Computed values

formula & system & functional & remark & ⁶⁹Ga isotropic hyperfine coupling [MHz] & b(⁶⁹Ga) (axial hf term, A∥ = a + 2b) [MHz] \\
\hline
wurtzite gallium nitride & Ir_i, charge +2, spin 1/2, about Cs symmetry, nucleus: Ga with 4 N at 1.92 to 1.96 Å, 5.45 Å from the atom with the most spin & HSE06 & this charge is never the stable one; the isotropic part lacks core polarization & 4.31 & 1.94 \\